With MS0, we obtain for neutral antisite In on the Sb sublattice (InSb) in In$_4$PAsSb$_2$ (No. 115) (relative to the pure elements, supercell of 32 atoms) (remark: doubtful: it includes the strain energy of another functional's geometry) a defect formation energy of 1.3 eV.
Calculations on YMnNi$_4$ (No. 216) with hybrid DFT (HSE06) yield an electronic density of states near the Fermi level (within about 0.4 eV) of 0.411 states/eV per atom, a spin polarisation near the Fermi level of -37.25 % and a largest single-site spin moment (m$_{max}$) of 4.415 Bohr magnetons.
Calculations on a neutral vacancy on the Sn sublattice (VSn) (next to 3 Se) in ordered SnS$_{0.5}$Se$_{0.5}$ (No. 160) (relative to the pure elements, supercell of 28 atoms) with r²SCAN+rVV10 yield a defect formation energy of 1.0 eV.
Calculations on Ca$_2$HfTaN$_4$ (No. 10) with hybrid DFT (HSE06) yield an electronic density of states near the Fermi level (within about 0.4 eV) of 0.171 states/eV per atom.
With DFT (PBEsol), we obtain for Hf$_3$Ni$_4$Ge$_2$Si$_2$ (No. 71) a formation enthalpy of -0.9 eV atom⁻¹.
Calculations on the (1 1 0) face of Co$_3$Pt$_4$Cu (No. 123) (film 7.6 angstroms in thickness) with EAM (force field) yield a specific surface energy of 2.5 J m⁻².
Calculations on a 2D form of FeCoTe₄ (P2/m, #10) (2 layers thick) with rVV10 yield an electronic density of states near the Fermi level (within about 0.2 eV) of 0.805 states/eV per atom, a spin polarisation near the Fermi level of -40.17 % and a largest single-site spin moment (m$_{max}$) of 1.611 Bohr magnetons.
With r²SCAN+rVV10, we obtain for a two-dimensional (2D) nanosheet of NiC$_4$N$_2$H$_8$O$_4$ (No. 12) (2-layer stack) a conduction band minimum below the vacuum level of 3.1 eV.
Calculations on Sc6Pd5In (C2/m) with DFT (r2SCAN) yield an a-axis lattice constant of 8.192 Å, a b-axis length of 14.12 Å and a length of lattice vector c of 4.715 Å.
With MACE-MPA-0+D3(BJ) (machine-learned potential), we obtain for a neutral vacancy on the S sublattice (VS) (site 1 of 7) in ordered MoS$_{1.75}$Te$_{0.25}$ (No. 156) (relative to the pure elements, supercell of 36 atoms) a defect formation energy of 3.0 eV.
As measured, In2O3 (Ia-3) has an electron affinity of 4.5 eV. With hybrid DFT (HSE06), we obtain for the (11-20) surface of In2O3 (R-3) (8.3 Å film) a conduction band minimum below the vacuum level of 5.2 eV.
With DFT (PBEsol), we obtain for Tl substituting for In (TlIn) in Zr$_2$InSn (No. 123) (substituted fraction x = 1/8) an energy of substitution of 0.4 eV.